Simulation summary

With r²SCAN+rVV10, we obtain for a polar o-phase (Pca21) HfO₂ (100) film with 6 layers of metal ions and vacuum on both sides (polar axis c, with 2 HF taken up on each face per 25 Å² cell) (remark: not checked against measurements) a mean Bader charge of the cations in cation layer 1, counted inward from the surface and averaged over the two faces of 2.71 e, a mean Bader charge of the cations in cation layer 2, counted inward from the surface and averaged over the two faces of 2.66 e and a mean Bader charge of the cations in cation layer 3, counted inward from the surface and averaged over the two faces of 2.66 e.

With PBEsol ΔSCF on r²SCAN+rVV10 geometries, we obtain for a surface Ir atom (bonded to 9 Ir, and to C of the adsorbate; 0.1 Å above the adsorbate-free surface's top heavy atom; one of 3 alike) beside the adsorbed product of the step Pt(MeCp)Me3 → Pt(MeCp)Me2* + Me* on pristine iridium (111) substrate (coverage 0.98 per nm²) (remark: its lab check passed, but had no case like this; the product may have lower forms) an Ir 4f7/2 core-electron binding energy (CEBE) from EF on a scale anchored to one measured line of 60.52 eV and an EB(Ir 4f7/2) − EB(substrate Ir 4f7/2) of -0.29 eV.

With ωB97M-V//ωB97X-D3(BJ), we obtain for gaseous Ru(C2H4)(CO)4 (name: tetracarbonyl(ethylene)ruthenium) a C 2p contribution to the orbital occupied by the extra electron at the optimized anion geometry of 46 %, an O 2p contribution to the orbital occupied by the extra electron at the optimized anion geometry of 22 %, a Ru 4d contribution to the orbital occupied by the extra electron at the optimized anion geometry of 16 %, a C 2s contribution to the orbital occupied by the extra electron at the optimized anion geometry of 10 %, a fraction of the excess-electron orbital not spanned by the occupied free-atom shells at the anion equilibrium geometry of 5 % and an RMS radius of the excess-electron orbital in the relaxed anion of 2.0 Å.

Calculations on the gas-phase ion-pair formation e⁻ + GeMe3(SiCl3) → GeMe2(SiCl3)⁺ + CH3⁻ + e⁻ with B2GP-PLYP-D3(BJ)//ωB97X-D3(BJ) (remark: not checked against measurements) yield a thermodynamic threshold energy at 0 K of 10.19 eV.

With optB88-vdW//rev-vdW-DF2, we obtain for the reaction Si2H6* → 2 SiH3* on Si-terminated tetragonal MoSi2(112) (remark: the same calculation in rev-vdW-DF2 missed its lab check; DFT didn't follow the whole path) a reaction barrier measured from the adsorbed reactant of 0.67 eV and a TS energy vs. gas-phase reactant of 0.20 eV.

Calculations on an isolated system of one neutral niobium atom and one neutral silver atom (lowest electronic state found, relative to the separate atoms) with scalar-relativistic PBE0 (remark: not checked against measurements) yield a pair interaction energy at an interatomic distance of 2.2 Å of -0.156 eV and a pair interaction energy at an interatomic distance of 2.4 Å of -1.011 eV.

Calculations on the surface reaction CH₃CH₂CH₂CH₂_ads → CH₃CH₂CH₂CH_ads + H_ads on single-crystal Rh(211) with r²SCAN+rVV10//rev-vdW-DF2 (remark: the same calculation in rev-vdW-DF2 missed its lab check; the slab's lower magnetic state isn't used) yield a reaction barrier measured from the adsorbed reactant of 0.33 eV.

With r²SCAN on HSE06 geometries, we obtain for a substitutional F impurity (F_C) in cubic diamond (C) (charge -2, spin 1/2, about Cs symmetry, nucleus: C with 4 C at 1.46 to 1.55 Å, 1.46 Å from the atom with the most spin) a N↑ − N↓ in the atom's Voronoi cell of -0.009 electrons.